1. Cs2Ni3Se4 (Fmmm): r2SCAN, of the electrons alone, at long wavelengths refractive index 2.604, linear birefringence 0.709
2. AuCrS4 (P2/m): HSE06 net magnetic moment μ 0.00 Bohr magnetons per atom